DFT results

| crystal | symmetry | theory | E_form [eV atom⁻¹] |
|---|---|---|---|
| NaHgP | P4/nmm | r2SCAN | -0.16 |